r²SCAN run on ordered MgS0.5Se0.5 [R3m], neutral vacant Mg site (Va_{Mg}) (next to 3 S and 1 Se), 32 atoms per supercell, pure elements as reference finished: formation energy E_f = 6.13 eV
PET-OMat-S (machine-learned potential) run on ZrN [P6_3/mmc], neutral vacant Zr site (Va_{Zr}), N-rich case, periodic cell with 36 atoms finished: formation energy E_f = 0.46 eV
PBEsol run on SrGa2 [P6/mmm], neutral vacant Sr site (Va_{Sr}), Sr-rich case, periodic cell with 24 atoms finished: formation energy E_f = 3.32 eV
r²SCAN run on Sc3AlIn2N6 [P31m], neutral vacant Sc site (Va_{Sc}), 36 atoms per supercell, pure elements as reference finished: formation energy E_f = 10.39 eV
PBE run on CuPt-ordered GaP0.5As0.5, neutral vacant Ga site (Va_{Ga}) (next to 3 As and 1 P), 28 atoms per supercell, pure elements as reference (remark: doubtful) finished: formation energy E_f = 3.34 eV
r²SCAN run on A15 Cr3Si, neutral vacant Si site (Va_{Si}), Si-rich case, periodic cell with 32 atoms finished: formation energy E_f = 4.10 eV
PBEsol run on ordered WSe1.75Te0.25 [P3m1], neutral vacant Se site (Va_{Se}) (site 2 of 7), 36 atoms per supercell, pure elements as reference (remark: doubtful: it includes the strain energy of another functional's geometry) finished: formation energy E_f = 3.21 eV
PBEsol run on TiZrPTe2, neutral Te vacancy (next to 3 Ti) in a sheet, 35-atom cell, from the pure elements finished: formation energy E_f = 1.78 eV
PBEsol run on In2AlN3 [P3m1], neutral O in an interstitial position (O_{i}), 24 atoms per supercell, pure elements as reference finished: formation energy E_f = -0.36 eV
PBEsol run on InGa5N6 [Cm], neutral vacant N site (Va_{N}) (site 1 of 6), 36 atoms per supercell, pure elements as reference finished: formation energy E_f = 2.29 eV
SevenNet-0 (machine-learned potential) run on Ta2O5 [Cmmm], neutral O vacancy (site 2 of 3), under -1% of biaxial strain in the (001) plane, 28-atom cell, Ta-rich finished: formation energy E_f = 1.79 eV
PBE run on ordered AuAl1.25Ga0.75 [P-43m], neutral vacant Ga site (Va_{Ga}), 24 atoms per supercell, pure elements as reference (remark: doubtful) finished: formation energy E_f = 1.16 eV
revPBE+D3(BJ) run on Li2ClBr [R-3m], neutral Cl-on-Br antisite, 28-atom cell, from the pure elements (remark: doubtful: it includes the strain energy of another functional's geometry) finished: formation energy E_f = -0.31 eV
PET-OMat-S (machine-learned potential) run on δ-WN, neutral vacant N site (Va_{N}), W-rich case, periodic cell with 36 atoms finished: formation energy E_f = 0.03 eV
rVV10 run on GeSb2Se4 [R3m], neutral vacant Se site (Va_{Se}) (site 2 of 4), 28 atoms per supercell, pure elements as reference finished: formation energy E_f = 1.53 eV
r²SCAN run on MgSnAs2 [R3m], neutral H interstitial, 28-atom cell, from the pure elements (remark: doubtful: it includes the strain energy of another functional's geometry) finished: formation energy E_f = 0.56 eV
r²SCAN run on Al3InPAs2Sb [Amm2], neutral Sb-on-P antisite (Sb_{P}), 32 atoms per supercell, pure elements as reference finished: formation energy E_f = 1.14 eV
PBE run on SiGe [R-3m], neutral Si-on-Ge antisite, 64-atom cell, Si-rich (remark: doubtful: it includes the strain energy of another functional's geometry) finished: formation energy E_f = -0.01 eV
PBEsol run on InGa2AlSb4 [R3m], neutral Sb self-interstitial (Sb_{i}), 32 atoms per supercell, pure elements as reference (remark: doubtful) finished: formation energy E_f = 2.38 eV
PBE run on ordered Hf0.5Zr0.5N [P4/mmm], neutral vacant N site (Va_{N}) (next to 4 Hf and 2 Zr), 32 atoms per supercell, pure elements as reference finished: formation energy E_f = 3.15 eV
SevenNet-l3i5 (machine-learned potential) run on NaCuO [I4/mmm], neutral vacant O site (Va_{O}), 36 atoms per supercell, pure elements as reference finished: formation energy E_f = 4.14 eV
PBEsol run on ordered Ge0.2Si0.8 [R3m], neutral vacant Ge site (Va_{Ge}) (site 2 of 2), Si-rich case, periodic cell with 30 atoms finished: formation energy E_f = 3.35 eV
PBEsol run on Co2ZrSi2 [I4/mmm], neutral Si-on-Zr antisite (Si_{Zr}), 25 atoms per supercell, pure elements as reference finished: formation energy E_f = 4.37 eV
PBEsol run on ScBi2FeO6 [R3], neutral O interstitial, 30-atom cell, from the pure elements (remark: not the ground state) finished: formation energy E_f = 1.29 eV